Computed values

Calculations on Cl incorporated on the N sublattice (site 5 of 6) in Nb3Ta2TiN6 (space group P3m1) (4.17% Cl-doped) with r²SCAN yield a density of states within about 0.4 eV of the Fermi energy of 0.214 states/eV per atom.

Calculations on a neutral vacancy on the W sublattice in MoWTe4 (space group P21/m) (supercell size: 24 atoms, reference: pure elements) with optB88-vdW (remark: doubtful: it includes the strain energy of another functional's geometry) yield a defect formation energy of 1.37 eV.

With MACE-MPA-0 (machine-learned potential), we obtain for Ti2SnZrPb2Sr2O12 (space group I4mm) a volume of 13.6 Å3/atom.

Calculations on a neutral Ba vacancy in Ba2TiSnO6 (space group Fm-3m) (30-atom cell, from the pure elements) with r2SCAN+D3(BJ) (remark: doubtful) yield a defect formation energy of 10.30 eV.

Calculations on MoWSi4(100) (space group C2/m) (15.6 Å slab) with GGA-PBE yield a work function Φ of 4.53 eV.

With GGA-PBEsol, we obtain for Ga incorporated on the Pt sublattice (next to 6 Cu and 6 Pt) in Cu3Pt2Ir (space group P3m1) (25% Ga-doped) (remark: doubtful) a M_tot per cell of 0.009 μB.

Calculations on alpha-quartz-type BeF2(0001) (12.2 Å slab) with r2SCAN+D4 (remark: doubtful: it includes the strain energy of another functional's geometry) yield an E_surf of 1.01 J m⁻².

With GGA-PBEsol, we obtain for Zr4CN3 (space group P2/m) a volume of 12.0 Å3/atom.

With r²SCAN, we obtain for Fe substituting for Nb in NbNiSi (space group F-43m) (1 in 8) (remark: doubtful) a density of states within about 0.4 eV of the Fermi energy of 0.672 states/eV per atom and a spin polarization near the Fermi level of -7.02 %.

With PW91, we obtain for Cd substituting for Al in ScGa2AlN4 (space group P-42m) (1 in 4) a theoretical widest DOS gap near the Fermi level EF of 2.235 eV and a theoretical electronic gap between occupied and empty levels of 0.000 eV.

Calculations on Ga2InPAs2(11-20) (space group P3m1) (4.1 Å slab) with PBE0 yield an electron affinity χ of 3.10 eV.

Calculations on beta-AlLi(110) (space group Fd-3m) (11.2 Å slab) with GGA-PBE yield an E_surf of 0.74 J m⁻².

Calculations on Al substituting for Sc in rock-salt ScN (space group Fm-3m) (1 in 16) with GGA-PBE yield a unit-cell parameter a of 4.490 angstrom, a doped-site bond distance d_avg, averaged over the 6 nearest neighbours of 2.189 angstrom and a relative variation of the volume per atom of -1.367 %.

Calculations on a (10-10) thin film of TaN (thickness ≈ 8 Å) with GGA-PBE yield a work function Φ of 4.30 eV.

With GGA-PBEsol, we obtain for CaCO(100) (space group I4mm) (7.2 Å slab) a theoretical energy gap of 0.00 eV.

With rigid-ion Morse (force field), we obtain for the (001) surface of reidite (ZrSiO4) (space group I41/a) (10.6 Å film) an E_surf of 1.73 J m⁻².